Within GGA-PBEsol, Cr4AlN3 (space group P63/mmc, #194) is found to have a magnetic moment of 0.8 μB/atom.